Simulation summary

1. Ag$_2$Cu$_2$Pd$_5$ (P$\bar{1}$): DFT-r2SCAN resistivity times mean free path along worst axis 16.6 ×10⁻¹⁶ Ω m²